With PBE+D3(BJ), we obtain for tellurium in Pm-3m an incompressibility of 58 GPa. In the lab, Te (P3121) shows a bulk modulus of 23 GPa (measurement temperature between 1 and 300 K). Calculations on Al6AsP2Sb3 in Cm with PET-MAD-S 1.6+D3(BJ) (machine-learned potential) yield an incompressibility of 63 GPa. With PET-MAD-S 1.6 (machine-learned potential), we obtain for Nb2MoN3 in Cmcm an incompressibility of 257 GPa. Calculations on Sn2PtS2Se4 in Cm with PET-OMAD-S+D3(BJ) (machine-learned potential) yield an incompressibility of 55 GPa. Calculations on Cu in Fm-3m with PW91 yield an incompressibility of 152 GPa. In experiments on it, the bulk modulus is 140 GPa (fcc). Calculations on GaAl7As4Sb4 in Cm with PET-OMAD-S (machine-learned potential) yield an incompressibility of 57 GPa. With PBE, we obtain for TiNbN2 in P-6m2 an incompressibility of 292 GPa. With rigid-ion Morse (force field), we obtain for BaSrZrTiO6 in Pmm2 (remark: doubtful) an incompressibility of 172 GPa.